Simulation summary

We ran HSE on AlPbO<sub>3</sub> (#162) (constrained to the AlGeO<sub>3</sub> lattice) and found that its computed bandgap energy is 2.39 eV.

We ran r²SCAN on CsKAuSb (#11) (under an applied pressure of 2 GPa) (remark: without LO-TO splitting) and found that its ω<sub>max</sub>(Γ) is 188 cm⁻¹.

When CuMgZnAlS<sub>4</sub> (#82) is calculated with LDA, the orientationally averaged effective hole mass (harmonic average) is 0.727 m_e.

We ran GGA-PBEsol on Al2SSe2 (Imm2) and found that its speed of sound (shear waves, polycrystal) is 2.426 km/s and its elastic Debye temperature θ<sub>D</sub> is 278.9 K.

We ran HSE on NbP (#62) and found that its electronic DOS in a window of about ±0.2 eV centered on the Fermi energy is 0.306 states/eV per atom.

We ran PET-MAD-S 1.6 (machine-learned potential) on In<sub>7</sub>P<sub>3</sub>As<sub>3</sub>Sb (#160) and found that its bulk modulus is 57 GPa.

We ran r²SCAN on Ga5AlSb6 (C222) and found that its orientationally averaged effective hole mass (harmonic average) is 0.085 m_e.

We ran HSE on Cs<sub>2</sub>CdCl<sub>2</sub>Br<sub>2</sub> (#139) and found that its V/N is 36.7 Å3/atom.

We ran PET-OMat-S (machine-learned potential) on LiNbPtCd (#216) (remark: without LO-TO splitting) and found that its ω<sub>max</sub>(Γ) is 371 cm⁻¹.

When Nb3VP4 (P3m1) is calculated with HISS, the computed bandgap energy is 0.00 eV.

We ran r²SCAN on CaPdAl<sub>6</sub> (#123) and found that its a-axis lattice constant is 4.236 Å, its unit cell dimension c is 8.604 Å, its mass density is 3.317 g/cm³, its average distance from each atom to its closest neighbor is 2.641 Å, its minimum distance from Pd to its nearest neighbors is 2.557 Å and its longest Pd–neighbour distance in the first coordination sphere is 2.557 Å.

When TiRhAl<sub>2</sub> (#99) (constrained to the TiAgAl<sub>2</sub> lattice) is calculated with HSE, the electronic DOS in a window of about ±0.2 eV centered on the Fermi energy is 0.406 states/eV per atom and the mean Fermi velocity ⟨v<sub>F</sub>⟩ is 5.146 10⁵ m/s.